HISS run on NpS2 (No. 129) finished: magnetic moment = 1.30 μB per atom